{"formula": "polar orthorhombic (Pca21) HfO2 with Ca on 3.12% of the cation sites and compensating vacancies on 1.56% of the O sites", "case": "(111) film at +3% biaxial strain, one quasi-random Hf31CaO63 cell, single domain, axis 1 the long one and 3 along the polarization as counted from fluorite", "xc": "LDA", "remark": "not checked against measurements; functionals disagree widely", "effective piezoelectric coefficient d33,f of a clamped film along the film normal [pm/V]": 3.71}
{"formula": "polar orthorhombic (Pca21) Hf0.5Zr0.5O2", "case": "(011) film at 0% biaxial strain, one quasi-random Hf16Zr16O64 cell, single domain, axis 1 the long one and 3 along the polarization as counted from fluorite", "xc": "r²SCAN+rVV10", "remark": "not checked against measurements", "effective piezoelectric coefficient d33,f of a clamped film along the film normal [pm/V]": -1.90}
{"formula": "wurtzite-structure AlN with 16.7% of its cation sites occupied by Sc", "case": "(0001) film at +2% biaxial strain, one quasi-random Al40Sc8N48 cell, single domain", "xc": "LDA", "remark": "not checked against measurements", "effective piezoelectric coefficient d33,f of a clamped film along the film normal [pm/V]": 13.48}
{"formula": "polar orthorhombic (Pca21) HfO2 with La on 6.25% of the cation sites and compensating vacancies on 1.56% of the O sites", "case": "(111) film at -1% biaxial strain, one quasi-random Hf30La2O63 cell, single domain, axis 1 the long one and 3 along the polarization as counted from fluorite", "xc": "r2SCAN", "remark": "not checked against measurements", "effective piezoelectric coefficient d33,f of a clamped film along the film normal [pm/V]": -5.04}
{"formula": "wurtzite-structure AlN with 8.33% of its cation sites occupied by Sc", "case": "(0001) film at +2% biaxial strain, one quasi-random Al44Sc4N48 cell, single domain", "xc": "r²SCAN+rVV10", "remark": "not checked against measurements", "effective piezoelectric coefficient d33,f of a clamped film along the film normal [pm/V]": 8.12}
{"formula": "polar orthorhombic (Pca21) HfO2 with Ba on 3.12% of the cation sites and compensating vacancies on 1.56% of the O sites", "case": "(111) film at 0% biaxial strain, one quasi-random Hf31BaO63 cell, single domain, axis 1 the long one and 3 along the polarization as counted from fluorite", "xc": "r²SCAN+rVV10", "remark": "not checked against measurements", "effective piezoelectric coefficient d33,f of a clamped film along the film normal [pm/V]": -2.27}
{"formula": "polar orthorhombic (Pca21) HfO2 with Cr on 18.8% of the cation sites and compensating vacancies on 4.69% of the O sites", "case": "stress-free, one quasi-random Hf26Cr6O61 cell, single domain, axis 1 the long one and 3 along the polarization as counted from fluorite", "xc": "PBEsol", "remark": "not checked against measurements", "effective piezoelectric coefficient d33,f of a clamped film along c [pm/V]": -5.17}
{"formula": "wurtzite AlN with Sc on 25% of the cation sites", "case": "(0001) film at 0% biaxial strain, one quasi-random Al36Sc12N48 cell, single domain", "xc": "LDA", "remark": "not checked against measurements", "effective piezoelectric coefficient d33,f of a clamped film along the film normal [pm/V]": 10.86}